| compound | space group | case | functional | remark | surface energy [J/m2] |
|---|---|---|---|---|---|
| Pt₂MnSi | Cmcm | (112) surface plane | r²SCAN | - | 1.49 |
| GeAs₄Se₈ | F4̄3m | (110) surface plane | r2SCAN+rVV10 | perhaps lowered by a distortion | 0.26 |
| ordered Mg₀.₇₅Hg₀.₂₅Te | I4̄2m | (102) surface plane | r2SCAN+rVV10 | - | 0.41 |
| CrSnO₂ | R3̄m | (011̄8) surface plane | r²SCAN | - | 0.66 |
| strontium diselenite (SrSe₂O₅) | P1̄ | (001) surface plane | r²SCAN | - | 0.24 |
| ZrPdAs | Pmmn | (120) surface | r²SCAN | - | 1.42 |
| CdRuTe₄ | P2/m | (111) surface plane | r²SCAN | - | 0.18 |
| CuHg2BSe4 | I-42m | (102) surface | r2SCAN+rVV10 | - | 0.32 |
| Pd8Sn2As | P4/mmm | (102) surface | r²SCAN | - | 1.34 |
| Ni₄Si₅ | P6₃/mmc | (101̄1) surface plane, NM calculation | r²SCAN | - | 1.59 |
| Zr5Ge3C | P63/mcm | (10-12) surface | r²SCAN | - | 1.93 |
| Zr5Ga2C3 | R-3m | (0001) surface | r2SCAN+rVV10 | - | 2.20 |
| Ca₂CdAs₂ | Cm | (100) surface plane | r²SCAN | may be polar | 0.78 |
| Cu₂ZnSiTeSe₃ | Cm | (001) surface plane | r2SCAN+rVV10 | may be polar | 1.03 |
| ScGa₃S₆ | R3 | (0001) surface plane | r²SCAN | - | 0.15 |
| Ba₃SrCa₂W₂O₁₂ | P1 | (101̄) surface plane | r²SCAN | - | 1.04 |
| Ga₂TeS₂ | I4₁md | (100) surface plane | r²SCAN | - | 0.51 |
| Zr2Si | I4/mcm | (211) surface | PBEsol | - | 2.17 |
| Co₃Ru₄ | R3̄m | (011̄2) surface plane | r²SCAN | - | 2.62 |
| Mn₅Ir | Cmmm | (010) surface plane | r²SCAN | - | 1.70 |
| bismuth orthotantalate (BiTaO₄) | Pnna | (010) surface plane, differently terminated | r²SCAN | may be polar | 1.56 |
| Zr₃PbC | Cmcm | (021) surface plane | r²SCAN | - | 1.70 |
| FeNiPt2 | P4/mmm | (101) surface | r²SCAN | - | 2.23 |
| CaFe4B4 | P42/n | (110) surface | r²SCAN | - | 2.08 |
| LaZn11 | I41/amd | (100) surface | r²SCAN | - | 1.19 |
| Na2Pb3Br8 | C2/m | (110) surface | r2SCAN+rVV10 | - | 0.23 |
| MgNiAl₄ | Pmma | (001) surface plane, NM calculation | r²SCAN | - | 1.20 |
| SnIr₂O₆ | P3̄1m | (101̄2) surface plane | r2SCAN+rVV10 | - | 1.58 |
| petzite (Ag₃AuTe₂) | - | (321) surface plane | r2SCAN+rVV10 | - | 0.53 |
| Y₃Pd₂Au₃ | P6̄2m | (202̄1) surface plane | r²SCAN | - | 1.12 |
| half-Heusler ZrRhSb | - | (110) surface plane | r²SCAN | - | 1.70 |
| Bi₃SbTe₆ | P2₁/m | (103̄) surface plane | r2SCAN+rVV10 | - | 0.24 |